## AlN (P6$_{3}$mc, #186), cleavage fracture on a (10-10) plane decorated with C_Al substitutional defects, WZ phase, C coverage of the plane 1.62 nm⁻² = 1 per 4 primitive surface cells, cell charge q = 0, interlayer distance at the cut 1.79 Å, both surfaces Al–N terminated
r²SCAN results
remark: not checked against measurements
change in unrelaxed cleavage energy per C atom with respect to the pristine crystal: -1.58 eV
theoretical cohesive strength for rigid-block separation: 46.4 GPa
relative change in cohesive strength (peak traction) vs. the pure crystal: 4.3 %